Computed values

reaction ZrCp2Cl2* + Al(N(CH3)2)2* → ZrCp2Cl* + Al(N(CH3)2)2Cl* on Al-terminated D023-ZrAl3(110) by RPBE//rev-vdW-DF2 → E_TS − E_IS, with the reactants adsorbed separately as the initial state 1.15 eV
reaction SiBr* + H* → HBr* + Si* on Mo/Si-terminated tetragonal MoSi2(110) by optB88-vdW//rev-vdW-DF2 (remark: the same calculation in rev-vdW-DF2 missed its lab check; the path's real top is probably higher; only an estimate, as no saddle converged) → E_TS − E_IS, with the reactants adsorbed separately as the initial state 1.23 eV